Computed values

compound, system, theory, remark, result
a regular Si-Si bond with added H near the interface of SiO2 on Si(001) (model 3), 1.6 Å into the Si from interface 1, TASK, one site in one model; the passivant doesn't stay bonded at the defect; the defect moves or rebonds away from this site; the same calculation in HSE06 missed its lab check, transition level above valence band of Si (0/-1) 0.80 eV
"near-interface dangling-bond defect on a Si atom bonded to two other Si atoms and one O, in Al-doped HfO2/SiO2 on (001) silicon", "0.5 Å above the lower Si(001)/SiO2 interface, in the Si, interface 4", TASK, one site in one model; the same calculation in HSE06 failed its lab check, transition level above valence band of Si (0/-1) 0.88 eV
near-interface H interstitial in HfO2/Si(001), "3.7 Å deep in the Si from interface 1, upper Si(001) surface facing HfO2, bonds to 2 Si at charge +1 vs. 1 Si at charge -1", HISS, one site in one model; a metastable level in HSE06; the same calculation in HSE06 missed its lab check, transition level above valence band of Si (+1/0) 1.08 eV
nitrogen vacancy near the Si3N4/Si(111) interface, "a-Si3N4 side, 2.2 Å from interface 2, site with 3 Si nearest neighbors", r²SCAN, one site in one model; a metastable level in HSE06; the same calculation in HSE06 missed its lab check, transition level above valence band of Si (+1/0) 0.65 eV
vacant O site near the interface of the Hf0.5Zr0.5O2/SiO2 stack on the (001) face of Si, "1.8 Å into the amorphous Hf0.5Zr0.5O2 from interface 3, the second interface of SiO2 with Hf0.5Zr0.5O2, at a site bonded to 1 Hf + 1 Si", TASK, one site in one model; one charge is only metastable; not converged with the cell's size; the same calculation in HSE06 missed its lab check, transition level above valence band of Si (+1/0) -2.32 eV
"dangling bond on a Si atom back-bonded to three Si atoms, with Cl added, near the interface between Al2O3 and Si(001)", "at a depth of 0.9 Å in Si, measured from interface 1 between its upper (001) face and Al2O3", HSE, one site in one model; one charge is only metastable; a lower structure may be missing; the passivant doesn't stay bonded at the defect; the defect moves or rebonds away from this site; this method missed its lab check, transition level above valence band of Si (-1/-2) 1.24 eV
near-interface H interstitial in Si4O5N2/Si(001), "distance to interface 1 = 0.5 Å, in a-Si4O5N2, CN(Si) = 1 at q = +1, CN(Si) = 1 at q = -1", r²SCAN, one site in one model; includes a wider rearrangement of the stack; not converged with the cell's size; the same calculation in HSE06 missed its lab check, transition level above valence band of Si (+1/-1) 0.25 eV
Si dangling bond (two Si and one O back bonds) near the interface of Al2O3 on Si(001) with a SiO2 interlayer, "at a depth of 0.6 Å in Si, measured from interface 1 between its upper (001) face and SiO2", HSE, one site in one model; this method failed its lab check, transition level above valence band of Si (+1/0) 0.21 eV; transition level below conduction band of Si (+1/0) 0.92 eV; transition level above valence band of amorphous SiO2 (+1/0) 4.02 eV; transition level below conduction band of amorphous SiO2 (+1/0) 3.46 eV; transition level above valence band of amorphous Al2O3 (+1/0) 3.62 eV; transition level below conduction band of amorphous Al2O3 (+1/0) 1.82 eV